Computed values

## LiCaAlF6 (P-31c)
PBE0 results
aggregate shear modulus: 38.1 GPa
Young's modulus of a randomly oriented polycrystal: 96.8 GPa
aggregate Poisson's ratio: 0.271
single-crystal elastic constant C11: 119 GPa
single-crystal elastic constant C12: 42.5 GPa
single-crystal elastic constant C13: 50.4 GPa
experiment: Young's modulus 110 GPa (single crystal)